Computed values

r²SCAN+rVV10 predicts that Ti3Sn5S12 (titanium tin sulfide) [Pm] has a centre of gravity of the occupied S 3p states with respect to the top of the valence band of -3.00 eV.

r²SCAN+U+rVV10 gives NaTl2VBr6 (sodium thallium vanadium bromide) [R-3] a centre of gravity of the occupied Br 4p states with respect to the top of the valence band of -1.84 eV.

r²SCAN+rVV10 predicts that Ba3SnCl8 (barium tin chloride) [I4/mmm] has a centre of gravity of the occupied Cl 3p states with respect to the top of the valence band of -1.72 eV.

r²SCAN+rVV10 predicts that RbNa2AcI6 (rubidium sodium actinium iodide) [R3] has a centre of gravity of the occupied I 5p states with respect to the top of the valence band of -0.85 eV.

r²SCAN+rVV10 gives BaYAuTe3 (barium yttrium gold telluride) [Pnma] a centre of gravity of the occupied Te 5s states with respect to the top of the valence band of -11.19 eV, a 5p orbital population per Te atom (occupied states) of 4.8 and a centre of gravity of the occupied Te 5p states with respect to the top of the valence band of -2.66 eV.

r²SCAN+rVV10 predicts that Rb4SnS4 [P-43n] has a centre of gravity of the occupied S 3p states with respect to the top of the valence band of -0.79 eV.

r²SCAN+rVV10 gives K2LiGaBi2 intermetallic [Ibam] a centre of gravity of the occupied Bi 6s states with respect to the top of the valence band of -10.46 eV, a 6p orbital population per Bi atom (occupied states) of 4.1 and a centre of gravity of the occupied Bi 6p states with respect to the top of the valence band of -1.66 eV.

r²SCAN+rVV10 predicts that GdPoI [Pmmn] has a centre of gravity of the occupied I 5p states with respect to the top of the valence band of -2.48 eV.